DFT results

Calculations on the (11-20) surface of HfSiC2 (space group R3m) (4.9 Å film) with r2SCAN yield a surface energy of 1.94 J/m2.
Calculations on the FeTeS(001) surface (space group P2₁/c) (8.9 Å film) with MACE-MPA-0 (machine-learned potential) yield a surface energy of 0.28 J/m2.
With MACE-MPA-0 (machine-learned potential), we obtain for the Na₂HgO₂(110) surface (space group I4/mmm) (9.8 Å film) a surface energy of 0.24 J/m2.
With SevenNet-0 (machine-learned potential), we obtain for the TaNbC₂(112̄0) surface (space group P6̄m2) (5.5 Å film) a surface energy of 2.02 J/m2.
With PBEsol, we obtain for the La₂Co₃(110) surface (space group Cmce) (8.5 Å film) a surface energy of 1.35 J/m2.
With LDA, we obtain for the YAgTe₂(100) surface (space group P4̄2₁m) (3.5 Å film) (remark: doubtful: it includes the strain energy of another functional's geometry) a surface energy of 0.83 J/m2.
With PET-OMat-S (machine-learned potential), we obtain for the Ni₂Cu₅(100) surface (space group C2/m) (8.2 Å film) a surface energy of 1.86 J/m2.
With LDA, we obtain for the β-tin nitride(0001) surface (8.7 Å film) (remark: doubtful: it includes the strain energy of another functional's geometry) a surface energy of 1.87 J/m2.
With PBE, we obtain for the TaNb₃O₈(010) surface (space group Cmmm) (3.5 Å film) a surface energy of 1.18 J/m2.
Calculations on the IrPt(010) surface (space group Pmmn) (5.8 Å film) with MACE-MPA-0 (machine-learned potential) yield a surface energy of 2.34 J/m2.
Calculations on the CuPt-type InGaP₂(112̄0) surface (8.0 Å film) with r2SCAN yield a surface energy of 0.72 J/m2.
With r²SCAN+rVV10, we obtain for the WMo₂(010) surface (space group Cmmm) (6.6 Å film) (remark: doubtful: it includes the strain energy of another functional's geometry) a surface energy of 3.67 J/m2.